Task: estimate the PBEsol on HSE06 geometries result for La_{Hf} in o-hafnium oxide in Pca21 (charge +1, spin 1, about C1 symmetry, nucleus: O with 3 Hf at 2.13 to 2.24 Å and 1 O at 2.29 Å, with the most spin) (remark: a lower, rearranged state exists; the defect's images may have set the spin's place; the electron may be partly the host's own).
Answer: ¹⁷O hyperfine coupling (A_xx + A_yy + A_zz)/3 -15.5 MHz, anisotropic part b of the ¹⁷O hyperfine interaction (A∥ = a_iso + 2b) -35.0 MHz, e²qQ/h for ¹⁷O -6.17 MHz and spin density integrated over the atom's Voronoi cell 0.453 electrons

Task: estimate the r2SCAN on HSE06 geometries result for the N_{O}–Cu_{i} center in α-alumina (charge +3, spin 3/2, about C1 symmetry, nucleus: O with 4 Al at 1.89 to 2.17 Å and 1 Cu at 1.93 Å, 2.75 Å from the atom with the most spin) (remark: in a test radical the isotropic part was over 25% off the all-electron value).
Answer: ¹⁷O hyperfine coupling (A_xx + A_yy + A_zz)/3 -16.9 MHz and anisotropic part b of the ¹⁷O hyperfine interaction (A∥ = a_iso + 2b) -9.44 MHz